Task: estimate the r2SCAN ΔSCF on r2SCAN+rVV10 geometries result for a Ti atom (in Cl2HOTi; bonded to O and 2 Cl, and to 2 O of the surface) of the adsorbed product of the step O-TiCl3* + H2O → O-TiCl2(OH)* + HCl (earlier: TiCl4 binds at O-H and loses Cl as HCl) on hydroxylated anatase TiO2(001), with 4.7 terminal OH per nm² (coverage 0.78 per nm²) (remark: its lab check passed, but had no case like this; the real surface's full reconstruction is left out; the product may have lower forms; less sure, as electrons probably drifted into a level that the hole pulls down; less sure for a transition metal in a compound).
Answer: Ti 2p3/2 relative binding energy (substrate line set to zero) -0.01 eV and core-hole screening contribution to the Ti 2p3/2 BE shift relative to the substrate signal 0.37 eV

Q: What does r2SCAN ΔSCF on r2SCAN+rVV10 geometries give for a surface Ti atom (bonded to 5 N, and to F of the adsorbate; 0.1 Å above the adsorbate-free surface's top heavy atom; one of 3 alike) beside reacted NF3 (split into N (on N and Ti) and 3 × F (on Ti)) on pristine TiN(100) (coverage 0.86 per nm²) (remark: its lab check passed, but had no case like this; other products may be lower)?
A: The Ti 2p3/2 relative binding energy (substrate line set to zero) is 0.97 eV, the initial-state contribution to the substrate-referenced titanium 2p3/2 binding-energy shift is 0.83 eV and the core-hole screening contribution to the Ti 2p3/2 BE shift relative to the substrate signal is 0.14 eV.

Task: estimate the RPBE ΔSCF on r2SCAN+rVV10 geometries result for a surface Ti atom (bonded to H and 8 Si; level with the adsorbate-free surface's top heavy atom) beside adsorbed atomic H on pristine (001) facet of C54-type TiSi2 (coverage 0.64 per nm²) (remark: its lab check passed, but had no case like this; the thin slab distorts; the surface is metastable, as it has a lower form).
Answer: Ti 2p3/2 relative binding energy (substrate line set to zero) 0.47 eV

Task: estimate the PBEsol ΔSCF on r2SCAN+rVV10 geometries result for a Ti atom (bonded to 4 Cl, and to O of the surface) of intact adsorbed TiCl4 on hydroxyl-terminated MgO(111) with 13.1 bridging OH groups per square nanometer (coverage 1.09 per nm²) (remark: not checked against measurements; a bond of the surface opens; less sure, as electrons probably drifted into a level that the hole pulls down; less sure for a transition metal in a compound).
Answer: Ti 2p3/2 binding energy shift relative to Ti bonded to 4 Cl in gas-phase TiCl4 -4.53 eV

Q: What does RPBE ΔSCF on r2SCAN+rVV10 geometries give for a Ti atom (bonded to 4 F, and to Ni of the surface) of intact adsorbed TiF4 on pristine NiAl(110) (coverage 1.08 per nm²) (remark: not checked against measurements; less sure for a transition metal in a compound)?
A: The work-function-corrected Ti 2p3/2 binding energy shift vs. Ti with 4 bonded F neighbours in TiF4 vapour (Φ of the adsorbate-free surface added) is -6.63 eV.

Task: estimate the PBEsol ΔSCF on r2SCAN+rVV10 geometries result for a Ti atom (in C12H33N4Ti; bonded to 4 N, and to O of the surface) of reacted Ti(NEtMe)4 (turned into C12H33N4Ti (with H from the slab, on O)) on (101) surface of α-cristobalite SiO2 with a single-silanol density of 4.9 nm⁻² (coverage 0.61 per nm²) (remark: not checked against measurements; other products may be lower; less sure for a transition metal in a compound).
Answer: core-level Ti 2p3/2 binding-energy shift (relative to Ti bonded to 4 N in gaseous Ti(NEtMe)4) 0.89 eV

Q: What does HSE06 ΔSCF on r2SCAN+rVV10 geometries give for a Ti atom (bonded to 4 F) of gaseous titanium tetrafluoride (TiF4) (isolated molecule) (remark: less sure for a transition metal in a compound)?
A: The Ti 2p3/2 binding energy shift relative to Ti bonded to 4 Cl in gas-phase TiCl4 is 2.68 eV.

Task: estimate the HSE06 ΔSCF on r2SCAN+rVV10 geometries result for a Ti atom (bonded to 4 Cl, and to 2 O of the surface) of intact adsorbed TiCl4 on OH-terminated amorphous Al2O3 (7.2 OH nm⁻²) (coverage 0.90 per nm²) (remark: not checked against measurements; one small patch, and a learned potential made the glass; the surface is metastable, as it has a lower form; less sure, as electrons probably drifted into a level that the hole pulls down; less sure for a transition metal in a compound).
Answer: Ti 2p3/2 binding energy shift relative to Ti bonded to 4 Cl in gas-phase TiCl4 -1.55 eV